compound; symmetry; case; functional; remark; result
tetragonal CaCuBi(001) slab; P4/nmm; 13.8 Å film; LDA; doubtful; density of states within about 0.2 eV of the Fermi level 0.121 states/eV per atom
V2GeO6; C2/m; -; vdW-DF2; -; "density of states within about 0.2 eV of the Fermi level 0.558 states/eV per atom; spin polarisation near the Fermi level 99.07 %; largest spin moment on one atom 0.968 μB"
HfCoNiIn; F-43m; -; PBEsol; -; "density of states within about 0.2 eV of the Fermi level 0.826 states/eV per atom; mean Fermi velocity 3.230 10⁵ m/s; spin polarisation near the Fermi level -10.12 %; shear modulus (Hill average) 63.17 GPa; Young's modulus (Hill average) 168.3 GPa; elastic constant C11 217.9 GPa"
Au3InSb2; I4/mmm; (001) surface, 8.6 Å film; SOGGA; -; density of states within about 0.2 eV of the Fermi level 0.390 states/eV per atom
LuSn2; Cmcm; -; HSE06; -; density of states within about 0.2 eV of the Fermi level 0.345 states/eV per atom
Ca3MnGa3Ge2; -; (10-10) surface slab, about 12 Å thick (on the ordered crystal's own axes), with Y for the outermost Ca; PBEsol; -; "density of states within about 0.2 eV of the Fermi level 0.496 states/eV per atom; spin polarisation near the Fermi level -41.56 %; largest spin moment on one atom 3.218 μB"
tetragonal Y2ScZn(110) slab; P4mm; 4.8 Å film; WC; -; density of states within about 0.2 eV of the Fermi level 1.308 states/eV per atom
GdCu; Pm-3m; (110) surface, 14.6 Å film; PBEsol; -; "density of states within about 0.2 eV of the Fermi level 1.055 states/eV per atom; spin polarisation near the Fermi level -11.88 %; largest spin moment on one atom 7.032 μB"
Ir3RhAl4; I4/mmm; -; HSE06; -; density of states within about 0.2 eV of the Fermi level 0.199 states/eV per atom
Nb3WCN3; P3m1; -; BEEF-vdW; -; density of states within about 0.2 eV of the Fermi level 0.189 states/eV per atom
rhombohedral RhTeS2(11-20) slab; R-3m; 7.1 Å film; r2SCAN+D3(BJ)-ATM+SOC; -; density of states within about 0.2 eV of the Fermi level 0.304 states/eV per atom
monoclinic La2PtGa(010) slab; P21/m; 13.0 Å film; HSE06; -; density of states within about 0.2 eV of the Fermi level 0.812 states/eV per atom
Hf3SiC; Cmcm; (110) surface, 13.0 Å film; HSE06; -; density of states within about 0.2 eV of the Fermi level 0.390 states/eV per atom
trigonal Mg2B(11-20) slab; P-3m1; 6.3 Å film; r2SCAN; -; density of states within about 0.2 eV of the Fermi level 0.356 states/eV per atom
PtCuZn3; C2/c; -; r2SCAN+SOC; -; density of states within about 0.2 eV of the Fermi level 0.292 states/eV per atom
tetragonal Sc2O; I41/amd; -; LDA; -; density of states within about 0.2 eV of the Fermi level 0.794 states/eV per atom
Ti2CoAl; R3m; -; LDA; -; "density of states within about 0.2 eV of the Fermi level 0.992 states/eV per atom; mean Fermi velocity 1.920 10⁵ m/s; largest spin moment on one atom 0.002 μB"
tetragonal MnFeGa; I4mm; -; PBEsol; -; "density of states within about 0.2 eV of the Fermi level 0.688 states/eV per atom; mean Fermi velocity 2.406 10⁵ m/s; spin polarisation near the Fermi level 41.66 %; shear modulus (Hill average) 121.0 GPa; Young's modulus (Hill average) 302.2 GPa; elastic constant C11 429.6 GPa"
HfGe2; -; (100) surface slab, about 8 Å thick, with Pb for the outermost Ge; r2SCAN; -; density of states within about 0.2 eV of the Fermi level 0.542 states/eV per atom
tetragonal ordered Zr0.2Ti0.8; I4/m; -; HSEsol; -; density of states within about 0.2 eV of the Fermi level 0.908 states/eV per atom
rhombohedral Ti4Ir2Co(10-11) slab; R-3m; 10.9 Å film; LDA; -; "density of states within about 0.2 eV of the Fermi level 1.238 states/eV per atom; largest spin moment on one atom 0.001 μB"
rhombohedral NbSn2S6; R-3; -; rMGGAC; -; density of states within about 0.2 eV of the Fermi level 0.257 states/eV per atom
tetragonal Ir8Rh(100) slab; I4/mmm; 16.2 Å film; HSE06; -; density of states within about 0.2 eV of the Fermi level 0.868 states/eV per atom
rhombohedral Ti2V2C3N(11-20) slab; R-3m; 7.4 Å film; r2SCAN; -; density of states within about 0.2 eV of the Fermi level 0.435 states/eV per atom